DFT (PBEsol) gives ScPdSn (P-62c) (r2SCAN structure) a ballistic-limit conductance per cross-sectional area, current crossing the (0001) plane of 0.283 ×10¹⁵ S/m², a ballistic-limit conductance per cross-sectional area, current crossing the (10-10) plane of 0.119 ×10¹⁵ S/m², a ballistic-limit conductance per cross-sectional area, current crossing the (11-20) plane of 0.118 ×10¹⁵ S/m² and a ballistic-limit conductance per cross-sectional area, current crossing the (10-11) plane of 0.214 ×10¹⁵ S/m².
LAK gives ZrPtSi (Pnma) (r2SCAN structure, axes b < a < c) a ballistic-limit conductance per cross-sectional area, current crossing the (111) plane of 0.0598 ×10¹⁵ S/m².
hybrid DFT (HSE06) gives D022-TiGa3 (I4/mmm) (remark: not checked against measurements) a ballistic-limit conductance per cross-sectional area, current crossing the (001) plane of 0.491 ×10¹⁵ S/m², a ballistic-limit conductance per cross-sectional area, current crossing the (100) plane of 0.540 ×10¹⁵ S/m², a ballistic-limit conductance per cross-sectional area, current crossing the (110) plane of 0.498 ×10¹⁵ S/m², a ballistic-limit conductance per cross-sectional area, current crossing the (101) plane of 0.543 ×10¹⁵ S/m², a ballistic-limit conductance per cross-sectional area, current crossing the (111) plane of 0.501 ×10¹⁵ S/m² and an average Sharvin conductance per unit area over all plane orientations of 0.519 ×10¹⁵ S/m².
LAK predicts that D024 HfPd3 (P63/mmc) (r2SCAN structure) has a ballistic-limit conductance per cross-sectional area, current crossing the (0001) plane of 0.272 ×10¹⁵ S/m², a ballistic-limit conductance per cross-sectional area, current crossing the (10-10) plane of 0.193 ×10¹⁵ S/m², a ballistic-limit conductance per cross-sectional area, current crossing the (11-20) plane of 0.189 ×10¹⁵ S/m² and a ballistic-limit conductance per cross-sectional area, current crossing the (10-11) plane of 0.202 ×10¹⁵ S/m².